First-principles data

When an O atom (bonded to 2 Ga and 1 Zn; 3.26 Å from the defect) at an O vacancy (charge 0; the missing O was bonded to 2 Ga and 1 Zn; nearest metals Ga at 1.4 Å, Zn at 1.9 Å, Ga at 2.0 Å, Ga at 3.3 Å and Ga at 3.4 Å) in amorphous Ga-Zn oxide (Ga:Zn = 1:1) is calculated with HSE06 on r2SCAN geometries (remark: such values missed their lab check; a learned potential made the glass), the nuclear quadrupole coupling constant C_Q of ¹⁷O is 5.16 MHz.
We ran HSE06 on r2SCAN geometries on an O atom (bonded to 3 Ga; 3.05 Å from the defect) at an O vacancy holding two H (charge +2; as one H on metal and a hydroxyl; the missing O was bonded to 1 In, 2 Ga and 1 Zn; nearest metals Ga at 1.8 Å, Ga at 2.3 Å, In at 2.4 Å, Zn at 2.8 Å and Ga at 3.4 Å) in amorphous In-Ga-Zn oxide (In:Ga:Zn = 2:3:1) (remark: such values missed their lab check; a learned potential made the glass) and found that its nuclear quadrupole coupling constant C_Q of ¹⁷O is 6.17 MHz.
We ran DFT (r2SCAN) on an O atom (bonded to 1 In and 2 Ga; 3.51 Å from the defect) (the higher in coupling of 2 such) at an O vacancy (charge +2; the missing O was bonded to 2 In and 1 Ga; nearest metals In at 1.6 Å, Ga at 2.6 Å, In at 2.6 Å, Ga at 3.1 Å and Ga at 3.6 Å) in amorphous indium gallium oxide with an atomic In:Ga ratio of 1:2 (remark: such values missed their lab check; a learned potential made the glass; includes a lasting rearrangement of the glass) and found that its nuclear quadrupole coupling constant C_Q of ¹⁷O is 4.69 MHz and its quadrupolar asymmetry is 0.45.
We ran HSE06 on r2SCAN geometries on an O atom (bonded to 3 In and 1 Ga; 3.92 Å from the defect) at an O vacancy (charge 0; the missing O was bonded to 3 In and 1 Ga; nearest metals In at 1.8 Å, In at 2.0 Å, Ga at 2.1 Å, In at 2.7 Å and Ga at 3.7 Å) in amorphous In-Ga oxide (In:Ga = 3:1) (remark: such values missed their lab check; a learned potential made the glass; it may ionize in a larger cell) and found that its nuclear quadrupole coupling constant C_Q of ¹⁷O is -2.24 MHz.
We ran LAK on r2SCAN geometries on an O atom (bonded to 2 In and 2 Zn; to 1 In and 2 Zn without the defect; 3.68 Å from the defect) at interstitial H (charge +1; as a hydroxyl; nearest metals Zn at 2.5 Å, In at 2.6 Å, In at 2.6 Å, In at 2.7 Å and In at 3.1 Å) in amorphous In-Zn oxide (In:Zn = 1:1) (remark: such values missed their lab check; a learned potential made the glass; includes a lasting rearrangement of the glass) and found that its nuclear quadrupole coupling constant C_Q of ¹⁷O is -2.10 MHz.
We ran DFT (r2SCAN) on an O atom (bonded to 1 Ga and 3 Zn; 2.95 Å from the defect) at interstitial H (charge -1; as H on metal; nearest metals Zn at 1.7 Å, Zn at 2.0 Å, Zn at 2.4 Å, Zn at 2.5 Å and Zn at 2.9 Å) in amorphous gallium zinc oxide with an atomic Ga:Zn ratio of 1:5 (remark: such values missed their lab check; a learned potential made the glass; usually not the lowest form at this charge) and found that its nuclear quadrupole coupling constant C_Q of ¹⁷O is -2.86 MHz and its quadrupolar asymmetry is 0.46.
When an O atom (bonded to 2 In and 1 Ga; 3.30 Å from the defect) (the lower in coupling of 2 such) at an O vacancy (charge 0; the missing O was bonded to 2 In and 1 Ga; nearest metals In at 1.5 Å, Ga at 1.7 Å, Zn at 2.5 Å, In at 2.7 Å and Ga at 3.0 Å) in InGaZnO$_4$ in a low-density amorphous state at 4.75 g/cm³ is calculated with HSE06 on r2SCAN geometries (remark: such values missed their lab check; a learned potential made the glass; includes a lasting rearrangement of the glass), the nuclear quadrupole coupling constant C_Q of ¹⁷O is 4.58 MHz.
We ran HSE06 on r2SCAN geometries on an O atom (of a hydroxyl; neighbours Ga at 1.85 Å (which has 4 O), Zn at 2.10 Å (4 O), Zn at 2.23 Å (3 O); H at 1.017 Å; 1.02 Å from the defect) at interstitial H (charge -1; as a hydroxyl; nearest metals Ga at 2.2 Å, Zn at 2.4 Å, Zn at 2.5 Å, Ga at 2.5 Å and Zn at 2.6 Å) in amorphous 1:2:1 indium-gallium-zinc oxide (remark: such values missed their lab check; a learned potential made the glass; metals trap two of the electrons, and in HSE06 such forms are almost never as stable as charge +1; includes a lasting rearrangement of the glass) and found that its nuclear quadrupole coupling constant C_Q of ¹⁷O is 4.64 MHz and its quadrupolar asymmetry is 0.76.
When an O atom (bonded to 4 In; 3.62 Å from the defect) at an O vacancy holding one H (charge +1; as H on metal; the missing O was bonded to 1 In and 2 Zn; nearest metals Zn at 1.8 Å, In at 2.0 Å, Zn at 2.6 Å, Zn at 3.4 Å and Zn at 3.4 Å) in amorphous 2:1:3 indium-gallium-zinc oxide is calculated with DFT (r2SCAN) (remark: such values missed their lab check; a learned potential made the glass), the nuclear quadrupole coupling constant C_Q of ¹⁷O is -3.45 MHz and the quadrupolar asymmetry is 0.65.
When an O atom (bonded to 3 In and 1 Zn; 3.17 Å from the defect) at an O vacancy (charge 0; the missing O was bonded to 3 In and 1 Zn; nearest metals In at 1.6 Å, Zn at 1.8 Å, In at 2.0 Å, In at 2.9 Å and In at 3.7 Å) in amorphous indium zinc oxide with an atomic In:Zn ratio of 2:1 is calculated with HSE06 on r2SCAN geometries (remark: such values missed their lab check; a learned potential made the glass; includes a lasting rearrangement of the glass), the nuclear quadrupole coupling constant C_Q of ¹⁷O is -2.29 MHz.
We ran LAK on r2SCAN geometries on an O atom (neighbours Ga at 1.89 Å (which has 4 O), Ga at 1.93 Å (4 O), Ga at 1.97 Å (5 O); 2.45 Å from the defect) at an O vacancy holding two H (charge 0; as two H on metals; the missing O was bonded to 3 Ga; nearest metals Ga at 1.6 Å, Ga at 2.1 Å, Ga at 2.4 Å, In at 3.3 Å and Ga at 3.4 Å) in amorphous indium gallium oxide with an atomic In:Ga ratio of 1:1 (remark: such values missed their lab check; a learned potential made the glass; includes a lasting rearrangement of the glass) and found that its nuclear quadrupole coupling constant C_Q of ¹⁷O is 4.83 MHz and its quadrupolar asymmetry is 0.55.
We ran DFT (r2SCAN) on an O atom (bonded to 2 In and 2 Ga; 2.58 Å from the defect) at an O vacancy (charge 0; the missing O was bonded to 1 In and 2 Ga; nearest metals Ga at 1.5 Å, In at 2.1 Å, Ga at 2.1 Å, In at 3.0 Å and In at 3.5 Å) in amorphous indium gallium oxide with an atomic In:Ga ratio of 2:1 (remark: such values missed their lab check; a learned potential made the glass) and found that its nuclear quadrupole coupling constant C_Q of ¹⁷O is -2.27 MHz and its quadrupolar asymmetry is 0.19.
When an O atom (bonded to 2 In and 2 Zn; to 3 In and 1 Zn without the defect; 3.22 Å from the defect) at interstitial H (charge -1; as a hydroxyl; nearest metals Zn at 2.3 Å, Zn at 2.4 Å, Zn at 2.5 Å, In at 2.9 Å and Zn at 2.9 Å) in amorphous 5:1:6 indium-gallium-zinc oxide is calculated with HSE06 on r2SCAN geometries (remark: such values missed their lab check; a learned potential made the glass; it may ionize in a larger cell; metals trap two of the electrons, and in HSE06 such forms are almost never as stable as charge +1; includes a lasting rearrangement of the glass), the nuclear quadrupole coupling constant C_Q of ¹⁷O is -2.64 MHz.
When an O atom (bonded to 1 In, 1 Ga and 2 Zn; 2.98 Å from the defect) at an O vacancy with one H 2.5 Å away (charge -1; as H on metal; the missing O was bonded to 1 Ga and 2 Zn; the metals nearest to the vacant site are Zn at 1.3 Å, Ga at 1.7 Å, Ga at 2.8 Å, Zn at 2.9 Å and Zn at 3.4 Å) in amorphous In-Ga-Zn oxide (In:Ga:Zn = 1:3:6) is calculated with HSE06 on r2SCAN geometries (remark: such values missed their lab check; a learned potential made the glass; metals trap two of the electrons, and in HSE06 such forms are almost never as stable as charge +1), the nuclear quadrupole coupling constant C_Q of ¹⁷O is 1.70 MHz.
We ran DFT (r2SCAN) on an O atom (bonded to 2 In and 2 Zn at 1.92 to 2.21 Å) in amorphous indium zinc oxide with an atomic In:Zn ratio of 1:2 (quenched structure 7, no defects) (remark: such values missed their lab check; a learned potential made the glass) and found that its nuclear quadrupole coupling constant C_Q of ¹⁷O is -1.31 MHz and its quadrupolar asymmetry is 0.54.
We ran DFT (r2SCAN) on an O atom (bonded to 1 In and 2 Ga; 2.46 Å from the defect) at interstitial H (charge -1; as H on metal; nearest metals In at 1.7 Å, Ga at 2.4 Å, Ga at 2.9 Å, In at 2.9 Å and In at 3.2 Å) in amorphous In-Ga-Zn oxide (In:Ga:Zn = 3:1:1) (remark: such values missed their lab check; a learned potential made the glass; usually not the lowest form at this charge) and found that its nuclear quadrupole coupling constant C_Q of ¹⁷O is 5.60 MHz and its quadrupolar asymmetry is 0.41.
We ran LAK on r2SCAN geometries on an O atom (bonded to 3 In and 1 Zn; 2.38 Å from the defect) at interstitial H (charge -1; as a hydroxyl; nearest metals Zn at 2.6 Å, Zn at 2.6 Å, In at 2.6 Å, In at 2.6 Å and Ga at 2.7 Å) in amorphous 5:1:3 indium-gallium-zinc oxide (remark: such values missed their lab check; a learned potential made the glass; metals trap two of the electrons, and in HSE06 such forms are almost never as stable as charge +1; includes a lasting rearrangement of the glass) and found that its nuclear quadrupole coupling constant C_Q of ¹⁷O is -2.06 MHz.
We ran HSE06 on r2SCAN geometries on an O atom (bonded to 3 Ga at 1.84 to 1.88 Å) in amorphous Ga2O3 (defect-free, quenched sample 7) (remark: such values missed their lab check; a learned potential made the glass) and found that its nuclear quadrupole coupling constant C_Q of ¹⁷O is 5.90 MHz.
We ran DFT (r2SCAN) on an O atom (bonded to 1 In and 2 Ga; 2.33 Å from the defect) at an O vacancy (charge +2; the missing O was bonded to 2 In and 2 Ga; nearest metals Ga at 1.7 Å, Ga at 2.2 Å, In at 2.5 Å, In at 2.9 Å and Ga at 3.1 Å) in amorphous indium gallium oxide with an atomic In:Ga ratio of 1:5 (remark: such values missed their lab check; a learned potential made the glass; includes a lasting rearrangement of the glass) and found that its nuclear quadrupole coupling constant C_Q of ¹⁷O is 5.61 MHz and its quadrupolar asymmetry is 0.83.
We ran DFT (r2SCAN) on an O atom (bonded to 2 Ga and 1 Zn at 1.81 to 2.09 Å) in amorphous gallium zinc oxide with an atomic Ga:Zn ratio of 2:1 (quenched structure 3, no defects) (remark: such values missed their lab check; a learned potential made the glass) and found that its nuclear quadrupole coupling constant C_Q of ¹⁷O is 5.85 MHz and its quadrupolar asymmetry is 0.40.
When an O atom (bonded to 1 In and 2 Zn; 2.83 Å from the defect) at an O vacancy holding one H (charge +1; as H on metal; the missing O was bonded to 2 Ga and 1 Zn; nearest metals Ga at 1.7 Å, Zn at 2.1 Å, Ga at 2.4 Å, Zn at 3.5 Å and Zn at 3.6 Å) in amorphous 1:1:2 indium-gallium-zinc oxide is calculated with HSE06 on r2SCAN geometries (remark: such values missed their lab check; a learned potential made the glass), the nuclear quadrupole coupling constant C_Q of ¹⁷O is 3.69 MHz.
We ran DFT (r2SCAN) on an O atom (bonded to 3 In; 3.24 Å from the defect) at interstitial H (charge -1; as a hydroxyl; nearest metals Zn at 2.4 Å, Zn at 2.4 Å, Zn at 2.5 Å, In at 2.5 Å and In at 3.1 Å) in amorphous In-Zn oxide (In:Zn = 5:1) (remark: such values missed their lab check; a learned potential made the glass; metals trap two of the electrons, and in HSE06 such forms are almost never as stable as charge +1; includes a lasting rearrangement of the glass; the sign means little, as η is near 1) and found that its nuclear quadrupole coupling constant C_Q of ¹⁷O is 3.90 MHz and its quadrupolar asymmetry is 0.92.
When an O atom (bonded to 3 Ga; 3.23 Å from the defect) at interstitial H (charge +1; as a hydroxyl; nearest metals Ga at 2.3 Å, Ga at 2.6 Å, In at 2.7 Å, Zn at 3.0 Å and Ga at 3.2 Å) in amorphous 1:4:1 indium-gallium-zinc oxide is calculated with LAK on r2SCAN geometries (remark: such values missed their lab check; a learned potential made the glass), the nuclear quadrupole coupling constant C_Q of ¹⁷O is 6.81 MHz.
When an O atom (bonded to 2 Ga and 1 Zn at 1.86 to 1.93 Å) in amorphous 3:2:1 indium-gallium-zinc oxide (quenched structure 7, no defects) is calculated with DFT (r2SCAN) (remark: such values missed their lab check; a learned potential made the glass), the nuclear quadrupole coupling constant C_Q of ¹⁷O is 4.95 MHz and the quadrupolar asymmetry is 0.65.